First-principles data

formula & symmetry & functional & result \\
\hline
InCrZrS3 & Cmcm & r2SCAN & magnitude of C_Q(Cr) 6.57 MHz; highest NQR transition frequency for Cr 3.38 MHz; electric field gradient V_zz at Zr 4.14 ×10²¹ V/m²; quadrupole asymmetry parameter for zirconium 0.25; magnitude of C_Q(Zr) 17.6 MHz; highest NQR transition frequency for Zr 5.22 MHz \\
KTaMoO6 & P3 & r2SCAN & magnitude of C_Q(Ta) 1184 MHz; highest NQR transition frequency for Ta 254 MHz; electric field gradient V_zz at Mo 1.95 ×10²¹ V/m²; quadrupole asymmetry parameter for molybdenum 0.00; magnitude of C_Q(Mo) 1.04 MHz; highest NQR transition frequency for Mo 0.311 MHz \\
(NH4)3Zr2(SO4)F9·2H2O & C2/m & r²SCAN+rVV10 & magnitude of C_Q(S) 1.07 MHz; highest NQR transition frequency for S 0.571 MHz \\
Ba4Cu3ScO9 & Pm-3n & r2SCAN & magnitude of C_Q(Cu) 25.3 MHz; highest NQR transition frequency for Cu 12.8 MHz; electric field gradient V_zz at Sc 0.00 ×10²¹ V/m² \\
MgZrPd2Zn2 & P-3m1 & r2SCAN & magnitude of C_Q(Zr) 15.8 MHz; highest NQR transition frequency for Zr 4.74 MHz; electric field gradient V_zz at Pd 8.24 ×10²¹ V/m²; quadrupole asymmetry parameter for palladium 0.00; magnitude of C_Q(Pd) 132 MHz; highest NQR transition frequency for Pd 39.5 MHz \\
LaAu2Sb & Pmmn & r2SCAN & magnitude of C_Q(Sb) 171 MHz; highest NQR transition frequency for Sb 50.0 MHz \\
LiBi2PtO6 & P21/c & r2SCAN & magnitude of C_Q(Bi) 84.2 MHz; highest NQR transition frequency for Bi 13.2 MHz \\
KBi2Cl8 & Cmmm & r²SCAN+rVV10 & magnitude of C_Q(Bi) 64.1 MHz; highest NQR transition frequency for Bi 10.7 MHz \\
CsAsIF3 & C2/m & r2SCAN & magnitude of C_Q(As) 175 MHz; highest NQR transition frequency for As 87.3 MHz; electric field gradient V_zz at I -8.35 ×10²¹ V/m²; quadrupole asymmetry parameter for iodine 0.20; magnitude of C_Q(I) 139 MHz; highest NQR transition frequency for I 41.3 MHz \\
KNaMoO2F4 & P4/nmm & r2SCAN & magnitude of C_Q(Na) 2.69 MHz; highest NQR transition frequency for Na 1.34 MHz; electric field gradient V_zz at Mo -51.2 ×10²¹ V/m²; quadrupole asymmetry parameter for molybdenum 0.00; magnitude of C_Q(Mo) 27.2 MHz; highest NQR transition frequency for Mo 8.17 MHz \\
SrZnPuO5 & C2/c & r²SCAN+U & magnitude of C_Q(Zn) 14.6 MHz; highest NQR transition frequency for Zn 4.10 MHz \\
Ru2CrAl & P4/mmm & r2SCAN & magnitude of C_Q(Cr) 11.7 MHz; highest NQR transition frequency for Cr 5.85 MHz; electric field gradient V_zz at Al 0.33 ×10²¹ V/m²; quadrupole asymmetry parameter for aluminum 0.00; magnitude of C_Q(Al) 1.16 MHz; highest NQR transition frequency for Al 0.347 MHz \\